DFT results

Formula; System; Method; Remark; Result
Si vacancy near the interface of SiO2 on 4H-SiC(11-20); 0.7 Å into the 4H-SiC from interface 2, at a site bonded to 3 C + 1 O; HSE06; "one site in one model; the defect moves or rebonds away from this site"; "net spin moment (charge state -1) 1 μB; shortest distance across the vacancy, O-C (charge state -1) 1.41 Å; largest Hirshfeld spin of one atom, on C (charge state -1) 0.54 μB"
Si dangling bond (backed by three Si) near the interface of SiO2 on Si(001) under 1.5% biaxial compression; 0.9 Å into the Si from interface 2; HSE06; one site in one model; "net spin moment (charge state -1) 0.00 μB; length of the Si atom's shortest bond, to Si (charge state -1) 2.362 Å; intrinsic atomic orbital (IAO) charge of the Si atom (charge state -1) -0.29 e"